- a-InGaZnO4 model prepared by cooling at 270 K/ps, O atom (bonded to 1 In and 2 Ga; 3.90 Å from the defect) at interstitial H (charge +1; as a hydroxyl; nearest metals Ga at 2.5 Å, Zn at 2.5 Å, Ga at 2.7 Å, Ga at 3.4 Å and In at 3.4 Å): HSE06 on r2SCAN geometries (remark: such values missed their lab check; a learned potential made the glass; the sign means little, as η is near 1) ¹⁷O QCC (C_Q) 4.76 MHz